First-principles data

With DFT-r2SCAN, we obtain for a (001)-oriented Tl₂BeGeTe₄ surface (I4̄2m) (13.1 Å film) a surface energy γ of 0.51 J m-2. Calculations on Sc₁₆Zr₂As₆P₉S₃ (P1) (close pair) with DFT-HSE06 (remark: doubtful: it includes the strain energy of another functional's geometry) yield a defect–defect interaction energy (negative if attractive) of -0.259 eV. Calculations on a thin (100)-oriented layer of Pb₂SnS₃ (lead tin sulfide) (about 8 Å thick ({110} on the underlying cubic axes), with Zn for the outermost Pb) with DFT-HSE06 yield a calculated band gap of 1.35 eV. With vdW-DF3-opt2, we obtain for a (11-20) film of ScTlGeCl6 (about 10 Å thick (on the ordered crystal's own axes), with Br for the outermost Cl) an E_vac − E_VBM of 6.80 eV.